- hydroxylated α-cristobalite SiO₂(101) (single silanols, 4.9 OH/nm²), Ta atom (in Cl3H3HfO4Ta; bonded to 4 O, and to O of the surface) of the adsorbed product of the step Ta-O-H* + HfCl4 → Ta-O-HfCl3* + HCl (earlier: TaCl5 binds at O-H and loses Cl as HCl, then H2O replaces the grafted group's Cl with OH, releasing HCl (four times)), coverage 0.61 per nm²: HSE06 ΔSCF on r2SCAN+rVV10 geometries (remark: not checked against measurements; the product may have lower forms; less sure for a transition metal in a compound) Ta 4f7/2 binding energy shift relative to Ta bonded to 5 Cl in gas-phase TaCl₅ -1.12 eV
- β-Si3N4(0001) with 6.0 NH2 and 6.0 NH per nm², Ta atom (in Cl3H2NTa; bonded to N and 3 Cl, and to N of the surface) of the adsorbed product of the step N-TaCl4* + NH3 → N-TaCl3(NH2)* + HCl (earlier: TaCl5 binds at N-H and loses Cl as HCl), coverage 0.67 per nm²: r2SCAN ΔSCF on r2SCAN+rVV10 geometries (remark: not checked against measurements; the product may have lower forms; less sure for a transition metal in a compound) Ta 4f7/2 binding energy shift relative to Ta bonded to 5 Cl in gas-phase TaCl₅ -4.67 eV, Ta 4f7/2 CLS in the initial-state approximation, relative to Ta bonded to 5 Cl in an isolated TaCl₅ molecule -3.68 eV, final-state effect on the Ta 4f7/2 core-electron binding energy shift from Ta bonded to 5 Cl in gaseous TaCl₅ -0.99 eV
- bare cubic TaN(100), distorted, surface Ta atom (bonded to 5 N and H, and to C of the adsorbate; 0.7 Å below the adsorbate-free surface's top heavy atom) beside intact adsorbed SiMe3(NHSiMe3), coverage 0.65 per nm²: PBEsol ΔSCF on r2SCAN+rVV10 geometries (remark: its lab check passed, but had no case like this; the thin slab distorts; the surface is metastable, as it has a lower form; the slab is probably too thin, so it may be 0.4 eV off; at best metastable, as a reacted form is lower) Ta 4f7/2 core-level shift with respect to the substrate line -0.18 eV
- Si(100)-(2×1), with one OH and one H on each dimer, and every OH on the same side of the row, Ta atom (bonded to 5 Cl, and to O of the surface) of intact adsorbed TaCl5, coverage 0.85 per nm²: HSE06 ΔSCF on r2SCAN+rVV10 geometries (remark: not checked against measurements; less sure, as electrons probably drifted into a level that the hole pulls down; less sure for a transition metal in a compound) Ta 4f7/2 binding energy shift relative to Ta bonded to 5 Cl in gas-phase TaCl₅ -2.65 eV
- pristine RuAl(110), Ta atom (bonded to 5 Cl, and to Al of the surface) of intact adsorbed TaCl5, coverage 1.00 per nm²: PBEsol ΔSCF on r2SCAN+rVV10 geometries (remark: not checked against measurements; at best metastable, as a reacted form is lower; less sure for a transition metal in a compound) work-function-corrected Ta 4f7/2 binding energy shift vs. Ta with 5 bonded Cl neighbours in TaCl₅ vapour (Φ of the adsorbate-free surface added) -4.28 eV
- bare Mo(110), Ta atom (in C8H24N4Ta; bonded to 4 N, and to Mo of the surface) of the adsorbed product of the step Ta(NMe2)5 → Ta(NMe2)4* + NMe2*, coverage 0.89 per nm²: r2SCAN ΔSCF on r2SCAN+rVV10 geometries (remark: not checked against measurements; the product may have lower forms; less sure for a transition metal in a compound) core-level Ta 4f7/2 binding-energy shift (relative to Ta bonded to 5 N in gaseous Ta(NMe2)5, after adding the adsorbate-free surface's work function) -0.84 eV, initial-state part of the Ta 4f7/2 shift (relative to Ta bonded to 5 N in gaseous Ta(NMe2)5, after adding the adsorbate-free surface's work function) 1.69 eV, final-state (screening) part of the Ta 4f7/2 shift (relative to Ta bonded to 5 N in gaseous Ta(NMe2)5, after adding the adsorbate-free surface's work function) -2.53 eV
- hydroxylated monoclinic HfO2(-111), with 2.3 terminal OH and 2.3 bridging OH per nm², Ta atom (in C10H31N5Ta; bonded to 5 N, and to O of the surface) of reacted Ta(NMe2)5 (turned into C10H31N5Ta (with H from the slab, on Hf and O)), coverage 0.76 per nm²: HSE06 ΔSCF on r2SCAN+rVV10 geometries (remark: not checked against measurements; other products may be lower; less sure for a transition metal in a compound) core-level Ta 4f7/2 binding-energy shift (relative to Ta bonded to 5 N in gaseous Ta(NMe2)5) 0.19 eV
- bare Ru(0001) surface, Ta atom (bonded to 5 Cl, and to 3 Ru of the surface) of intact adsorbed TaCl5, coverage 0.99 per nm²: r2SCAN ΔSCF on r2SCAN+rVV10 geometries (remark: not checked against measurements; less sure for a transition metal in a compound) work-function-corrected Ta 4f7/2 binding energy shift vs. Ta with 5 bonded Cl neighbours in TaCl₅ vapour (Φ of the adsorbate-free surface added) -4.72 eV, Ta 4f7/2 binding-energy shift excluding final-state relaxation, with the pre-adsorption surface work function added (reference: Ta bonded to 5 Cl in gas-phase TaCl₅) -1.43 eV, screening contribution ΔE_scr to the Ta 4f7/2 XPS shift from Ta with 5 Cl nearest neighbours in TaCl₅ vapour, after adding the surface's pre-adsorption work function -3.29 eV
- gaseous tantalum pentafluoride (TaF5), Ta atom (bonded to 5 F), isolated molecule: r2SCAN ΔSCF on r2SCAN+rVV10 geometries (remark: its lab check passed, but lacked some of these elements; less sure for a transition metal in a compound) Ta 4f7/2 binding energy shift relative to Ta bonded to 5 Cl in gas-phase TaCl₅ 2.13 eV, Ta 4f7/2 CLS in the initial-state approximation, relative to Ta bonded to 5 Cl in an isolated TaCl₅ molecule 0.57 eV, final-state effect on the Ta 4f7/2 core-electron binding energy shift from Ta bonded to 5 Cl in gaseous TaCl₅ 1.56 eV